Computed values

We ran HSE06 on AlGaIn5AsSb6 (Cm, #8) (remark: doubtful: it includes the strain energy of another functional's geometry) and found that its energy of mixing ΔE_mix (reference states: Ga6AlAsSb6 and In6AlAsSb6, both in space group Imm2) is 2.668 meV per atom.
We ran HSE06 on AlGa4In2AsSb6 (Cm, #8) (remark: doubtful: it includes the strain energy of another functional's geometry) and found that its energy of mixing ΔE_mix (reference states: Ga6AlAsSb6 and In6AlAsSb6, both in space group Imm2) is 6.262 meV per atom.